Calculated properties

hexagonal TiGaB in P6̄m2, hexagonal, +1% biaxial (0001) strain at constant perpendicular cell length / MACE-MPA-0 (machine-learned potential) / strain energy: 4.089 meV atom⁻¹ / average in-plane normal stress (+ tensile, − compressive): 5.112 GPa